Computed values

## Sn2CGe (space group Pmc21, orthorhombic)
PET-MAD-S 1.6 (machine-learned potential) results
V/N: 21.7 A^3/atom

## CrNb4ZrC6 (space group P2/m, monoclinic)
r2SCAN results
remark: not the ground state
lattice parameter a: 5.483 Å
b: 3.177 Å
c lattice constant: 7.772 Å

## IrMoV14 (space group P4/mmm, tetragonal), neutral vanadium vacancy defect (site 2 of 5), relative to the pure elements, supercell of 32 atoms
PBEsol results
formation enthalpy: 2.52 eV

## Pb2TeSe (space group Pmmm)
PET-OMat-S (machine-learned potential) results
enthalpy of formation: -0.48 eV atom⁻¹

## InNiCoHf(110) slab (space group F-43m, cubic), 6.6-Å-thick slab
HSEsol results
total magnetic moment per atom: 0.29 Bohr magnetons per atom

## AlCu2Ti(110) slab (space group Fm-3m, cubic), 4.2-Å-thick slab
r2SCAN+D3(BJ) results
average DOS within approximately ±0.2 eV of the Fermi level: 0.881 states/eV per atom

## Ta2FeS6 (space group Cm, monoclinic)
r2SCAN+D3(BJ) results
incompressibility: 53 GPa

## HfPt2S2Se4 (space group C2/m)
HISS+SOC results
theoretical minimum direct band gap: 2.050 eV
harmonic mean of the directional hole effective masses: 0.565 m_0

## YRuPdSi2 (space group I-4m2), Zn substituting for Si, 1 in 10
PBEsol results
average DOS within approximately ±0.4 eV of the Fermi level: 0.440 states/eV per atom

## K2MgH4 (space group I4/mmm), (001) surface, 20.1 Å film
HSE06 results
γ_surf: 0.12 J m-2

## RuV2 (space group P-3m1, trigonal), neutral vanadium vacancy defect (next to 5 Ru and 9 V), V-rich case, periodic cell with 36 atoms
SevenNet-0 (machine-learned potential) results
formation enthalpy: 1.72 eV

## AlSr2Te4 (space group P21/m, monoclinic)
HSE06 results
theoretical E_g: 0.00 eV